Simulation summary

[hybrid DFT (HSE06)] HfSiO4 (hafnium(IV) silicate) (space group I4_1/amd), Cu substitutional on Hf, charge -2, spin 1/2, about C2v symmetry, nucleus: Cu with 4 O at 2.06 to 2.11 Å, part of the defect and with the most spin (remark: transition-metal guests' couplings missed their lab check; much of the isotropic part may be the PAW potential's error; the orbital term is left out, and may be large): smallest-magnitude principal value of the ⁶³Cu hyperfine tensor = -87.8 MHz, ⁶³Cu principal hyperfine coupling constant (intermediate in magnitude) = 193 MHz, largest-magnitude principal value of the ⁶³Cu hyperfine tensor = -871 MHz, core-electron part A1c of the ⁶³Cu contact hyperfine coupling = -267 MHz